compound  space group  case  method  result
Zn₄S₃Se  Cm  (010) surface, 3.9 Å film  GGA-PBE  surface energy σ 0.29 J/m²
P  -  ultrathin sheet  WC  ionization potential 6.01 eV